r2SCAN meta-GGA gives MgTlInZnF6 in F-43m, #216 an energy of mixing from MgTl2ZnF6 and MgIn2ZnF6 in the Fm-3m structure of -0.174 meV/atom.